First-principles data

Compound & Case & Method & Average bond distance between Au and the carboxyl O of the ligand [Å] & Mean Au–OH bond distance [Å] & no. of H-bonds donated to outer H₂O & no. of H-bonds accepted from outer H₂O \\
\hline
[Au(C$_{3}$H$_{3}$O$_{4}$)(OH)]⁻ in aqueous solution & linear, singlet, ligand bound by 1 carboxyl O, protonated at carboxyl O; ligand, in any protonation state: malonate & B3LYP-D4/C-PCM with 12 explicit outer waters & 2.066 & 2.011 & 1 & 6 \\